DFT results

Mn6In3GaAl2 intermetallic (Cm) was studied in GGA-PBEsol, where its density of states within about 0.4 eV of the Fermi level equals 0.600 states/eV per atom, its spin polarisation near the Fermi level equals -35.87 %, its largest spin moment on one atom equals 2.629 μB and its energy of mixing from Mn3Ga2Al and Mn3In2Al in the Cmmm structure equals 19.39 meV/atom.
Within r²SCAN+D3(BJ)+SOC, IrAl2 (P31m) is found to have a density of states within about 0.4 eV of the Fermi level of 0.236 states/eV per atom.
Within HSE06, a neutral H_i center in magnesium scandium indium nitride MgSc2InN (P4/mmm) (cell size N_atoms = 30) is found to have a density of states within about 0.4 eV of the Fermi level of 0.174 states/eV per atom.
A neutral V_Ru center in RuCuZn2 intermetallic (C2/m) (cell size N_atoms = 36) was studied in HSE06, where its density of states within about 0.4 eV of the Fermi level equals 0.340 states/eV per atom.
Within HISS, a Nb_Pd center in palladium (Pd) (on 1 of 27 sublattice sites) is found to have a density of states within about 0.4 eV of the Fermi level of 0.948 states/eV per atom.
Within r²SCAN, Rh2SnPb3 intermetallic (Fmm2) is found to have a density of states within about 0.4 eV of the Fermi level of 0.505 states/eV per atom and an energy of mixing from RhSn2 and RhPb2 in the I4/mcm structure of 15.02 meV/atom.
Within MS2, the magnesium lanthanum germanide MgLa2Ge2 (P4/mbm) is found to have a density of states within about 0.4 eV of the Fermi level of 0.376 states/eV per atom.
In substituting for Ga (2-fold site) in ScNiGa4 (P21/m) (1 in 16) was studied in r²SCAN+rVV10+SOC, where its density of states within about 0.4 eV of the Fermi level equals 0.283 states/eV per atom.
Within LDA, a neutral Cu_Ir center in Ba2IrCu intermetallic (R3m) (cell size N_atoms = 28) is found to have a density of states within about 0.4 eV of the Fermi level of 0.716 states/eV per atom.
Within r²SCAN, AuBi2Te (R-3m) is found to have a density of states within about 0.4 eV of the Fermi level of 0.570 states/eV per atom.
Within r²SCAN, a neutral Fe_Al center (14-fold site) in NdFe4Al8 intermetallic (I4/mmm) (cell size N_atoms = 26) is found to have a density of states within about 0.4 eV of the Fermi level of 0.545 states/eV per atom, a spin polarisation near the Fermi level of -25.07 %, a net spin moment of the cell of 23.59 μB and a largest spin moment on one atom of 2.796 μB.
A neutral Mn-on-Ru antisite in MnRu2As (P4/mmm) (32-atom cell) was studied in r²SCAN+rVV10, where its density of states within about 0.4 eV of the Fermi level equals 0.557 states/eV per atom, its spin polarisation near the Fermi level equals 52.11 %, its net spin moment of the cell equals 34.33 μB and its largest spin moment on one atom equals 3.714 μB.
Mn substituting for Cr in TiCr2 (Fd-3m) (1 in 16) was studied in r²SCAN, where its density of states within about 0.4 eV of the Fermi level equals 0.585 states/eV per atom.
A neutral W vacancy (site 3 of 3) in HfW3N2 (P4mm) (24-atom cell) was studied in optPBE-vdW, where its density of states within about 0.4 eV of the Fermi level equals 0.474 states/eV per atom.
Within TM, Te substituting for Se (site 1 of 5) in Ta2W3S5Se5 (Cm) (1 in 15) is found to have a density of states within about 0.4 eV of the Fermi level of 0.255 states/eV per atom.
Ag substituting for Cu in NpCu2Ge2 (I4/mmm) (1 in 10) was studied in GGA-PBEsol, where its density of states within about 0.4 eV of the Fermi level equals 1.441 states/eV per atom, its spin polarisation near the Fermi level equals 82.09 %, its net spin moment of the cell equals 19.53 μB and its largest spin moment on one atom equals 3.553 μB.